{"compound": "Ba3Ga4Si2", "space_group": "C2/m", "system": "neutral Ga vacancy (next to 1 Ga and 2 Si), 27-atom cell", "method": "r2SCAN", "mean outward shift of the defect site's first shell of neighbours [Å]": 0.099, "largest shift of a host atom [Å]": 0.274}
{"compound": "SrAuZn2Ga", "space_group": "I4mm", "system": "neutral Zn vacancy, 25-atom cell", "method": "r2SCAN", "mean outward shift of the defect site's first shell of neighbours [Å]": -0.050, "largest shift of a host atom [Å]": 0.268}